Calculated properties

crystal	case	method	remark	anion vertical detachment energy [eV]
gaseous RuF2(CO)2	name: dicarbonyldifluororuthenium	r²SCAN-D4//ωB97X-D3(BJ)	not checked against measurements	4.25
gaseous TaOI2	name: diiodooxotantalum	PBE0-D3(BJ)//ωB97X-D3(BJ)	not checked against measurements; a ground state's spin is unsure; probably a little low, as the bonds to iodine come out too short	2.15
gaseous HfF2(OH)2	name: difluorodihydroxohafnium	ωB97M-V//ωB97X-D3(BJ)	not checked against measurements; the ion is at best metastable	1.55
gaseous RhCp(CNMe)	name: (cyclopentadienyl)(methyl isocyanide)rhodium	B2GP-PLYP-D3(BJ)//ωB97X-D3(BJ)	not checked against measurements; spin-contaminated	1.67